When NiPd4In5 (P4/mmm) is calculated with DFT-r2SCAN, the net magnetization is 0.00 μB/atom.
We ran DFT-r2SCAN on CoTaN2 (R-3m) and found that its mean atomic volume is 10.0 A^3/atom.
We ran r²SCAN+rVV10 on In2SnTa2O6 (R-3) and found that its median-to-maximum ratio of the plasma frequencies along the three principal axes is 1, its flat-surface solar absorptance is 50 %, its visible light transmittance of a film 10 nm thick is 55 %, its plasmonic quality factor −ε1/ε2 at 633 nm is 0.57, its R(633 nm) is 52 % and its reflectance difference between polarizations at 633 nm is 45 points.
When Ru4GaGe3 (R3) (gap: HSE06, wavelength: 193, period: 100, width: 30, height: 150) is calculated with r²SCAN+rVV10, with independent particles, the film refractive index at 193 nm is 2.63 and the imaginary refractive index k of the film at 193 nm is 2.45.
We ran r²SCAN+U, Reuss's bound at 300 K on Pt2TiO6 (P42/mnm) and found that its Reuss-averaged bulk modulus at 300 K from r2SCAN with a Hubbard U correction is 245.7 GPa.
We ran DFT-r2SCAN on orthorhombic magnesium silicon nitride (Pna21) and found that its crystallographic density Dx is 3.15 g cm⁻³, its energy above the convex hull of competing phases is -215 meV per atom and its atomization energy per atom is 5.36 eV/atom. As measured, it has a density of 3140 kg/m³ (ceramic, 300 K).
We ran r²SCAN+rVV10 on the (109) surface of CsK8Br (I4/mmm) and found that its γ_surf is 0.16 J/m2.
When CaIn4Pb4 (I4/mmm) is calculated with DFT-r2SCAN, the net magnetization is 0.00 μB/atom.
When CaHf5TiTaCo7Sb7As (R3m) is calculated with DFT-HSE06, the theoretical Eg (direct) is 1.30 eV.
We ran r²SCAN+U on W2O3(PO4)2 (R-3m) (remark: without LO-TO splitting) and found that its maximum zone-center phonon frequency (no LO-TO splitting) is 1310 cm^-1.
We ran DFT-r2SCAN on a (0001)-oriented surface of SrFe4O7 (P-31c) and found that its γ_surf is 1.09 J/m2.
We ran DFT-r2SCAN on TlPb6BiNiSi6O21 (R-3) and found that its crystallographic density Dx is 6.93 g cm⁻³, its energy above the convex hull of competing phases is 22 meV per atom and its atomization energy per atom is 5.30 eV/atom.
We ran DFT-r2SCAN on ordered CdAs0.5P0.5 (P212121) and found that its crystallographic density Dx is 6.04 g cm⁻³, its energy above the convex hull of competing phases is 54 meV per atom and its atomization energy per atom is 2.23 eV/atom.
When RuTa4Te4 (Ibam) is calculated with DFT-r2SCAN, the current spin polarisation (positive for majority spin) is 0.00 %, the minimum plasma energy ħω_p over all directions is 0.55 eV, the maximum ωp along any direction with the r2SCAN meta-GGA is 3.56 eV, the resistivity × mean free path (ρλ) is 34.7 10⁻¹⁶ Ω m², the resistivity–mean free path product along the most favorable axis is 12.4 10⁻¹⁶ Ω m² and the ρλ figure of merit along the least favorable axis is 372.6 10⁻¹⁶ Ω m².
When HgZnAsBr (Pna21) is calculated with DFT-r2SCAN, the mean atomic volume is 29.9 A^3/atom.
When La2AlI2 (P-3m1) is calculated with DFT-r2SCAN, the hyperbolic bandwidth is 0.09 eV, the CIE 1976 a,b chroma is 10, the L* value is 54, the CIE a* is -4, the b* is 9 and the lowest plasma energy Ep over electric-field directions is 0.26 eV.